- hexagonal NW (P6₃/mmc, hexagonal): optB88-vdW density of states within about 0.2 eV of the Fermi level 0.331 states/eV per atom
- MnFe2Co2 (Fmmm), -2% biaxial strain in the (001) plane: PBE density of states within about 0.2 eV of the Fermi level 1.338 states/eV per atom, spin polarisation near the Fermi level -16.32 %, largest spin moment on one atom 2.262 μB, energy relative to the unstrained cell 11.56 meV/atom, mean in-plane stress, positive in tension -8.674 GPa
- SnGe (F-43m): PBE (remark: doubtful) density of states within about 0.2 eV of the Fermi level 0.053 states/eV per atom
- hexagonal RhRu₉ (P-6m2, hexagonal), ε_biax = +2.4% in the (0001) plane, all other strains zero: PBEsol density of states within about 0.2 eV of the Fermi level 0.898 states/eV per atom, energy relative to the unstrained cell 35.68 meV/atom, mean in-plane stress, positive in tension 16.90 GPa
- hexagonal Bi₂I₂MoW (P-6m2, hexagonal): LDA density of states within about 0.2 eV of the Fermi level 1.019 states/eV per atom
- LiTaSe3 (R-3c): PBEsol (remark: doubtful) density of states within about 0.2 eV of the Fermi level 0.118 states/eV per atom
- LiAuSn2 (P-3m1), -1.5% uniaxial strain along [0001]: PBEsol density of states within about 0.2 eV of the Fermi level 0.350 states/eV per atom, mean Fermi velocity 9.938 10⁵ m/s, uniaxial stress, positive in tension -0.962 GPa
- tetragonal AgInLa₂Sb₄ (P-4m2, tetragonal), pressure: 3 GPa: TPSS density of states within about 0.2 eV of the Fermi level 0.451 states/eV per atom
- Al3NSb2 (P3m1): TPSS density of states within about 0.2 eV of the Fermi level 0.193 states/eV per atom
- trigonal Ba₂GeS₆V (P-3m1, trigonal): PBE density of states within about 0.2 eV of the Fermi level 0.353 states/eV per atom, spin polarisation near the Fermi level 98.61 %, largest spin moment on one atom 1.046 μB
- rhombohedral Co₃Ge₄Ni (R3, rhombohedral), -1.6% (0001) biaxial strain: PBEsol (remark: doubtful: the k-mesh, or the interpolation on it, may be too coarse) density of states within about 0.2 eV of the Fermi level 0.438 states/eV per atom
- rhombohedral ordered InP₀.₅Sb₀.₅ (R3m, rhombohedral), pressure: 2 GPa: PBEsol (remark: doubtful) density of states within about 0.2 eV of the Fermi level 0.040 states/eV per atom
- GdCo3B2 (P6/mmm), -1.5% uniaxial strain along [0001]: r²SCAN density of states within about 0.2 eV of the Fermi level 0.335 states/eV per atom, spin polarisation near the Fermi level -4.56 %, largest spin moment on one atom 6.760 μB
- orthorhombic PtRuS₄ (Cmmm, orthorhombic), pressure: 9 GPa: PBE density of states within about 0.2 eV of the Fermi level 0.862 states/eV per atom
- WMoP2I2 (P-6m2): r2SCAN+rVV10 density of states within about 0.2 eV of the Fermi level 0.661 states/eV per atom
- Ta2Nb2C3Si (R3m), +1.5% uniaxial strain along [0001], other dimensions held: r²SCAN density of states within about 0.2 eV of the Fermi level 0.492 states/eV per atom
- hexagonal AlP₃Sc₂ (P-6m2, hexagonal), pressure: 10 GPa: r²SCAN density of states within about 0.2 eV of the Fermi level 0.161 states/eV per atom
- rock-salt TiN (Fm-3m): LDA density of states within about 0.2 eV of the Fermi level 0.393 states/eV per atom, mean Fermi velocity 7.433 10⁵ m/s
- breithauptite (NiSb) (P63/mmc), +1% uniaxial strain along [0001]: r²SCAN density of states within about 0.2 eV of the Fermi level 0.442 states/eV per atom, mean Fermi velocity 6.712 10⁵ m/s, energy relative to the unstrained cell 0.632 meV/atom, uniaxial stress, positive in tension 1.466 GPa
- hexagonal GaP (P-6m2, hexagonal): r²SCAN density of states within about 0.2 eV of the Fermi level 0.338 states/eV per atom, mean Fermi velocity 11.33 10⁵ m/s
- cubic AuCuGaLi (F-43m, cubic): PBEsol density of states within about 0.2 eV of the Fermi level 0.262 states/eV per atom, mean Fermi velocity 11.62 10⁵ m/s
- monoclinic PtSi₂Ti (P2₁/m, monoclinic), +2.25% (001) biaxial strain: r²SCAN density of states within about 0.2 eV of the Fermi level 0.322 states/eV per atom
- monoclinic Al₂CoNi (P2₁, monoclinic), pressure: 9 GPa: LDA density of states within about 0.2 eV of the Fermi level 0.735 states/eV per atom
- T′-La2PdO4 (I4/mmm): PBEsol density of states within about 0.2 eV of the Fermi level 0.254 states/eV per atom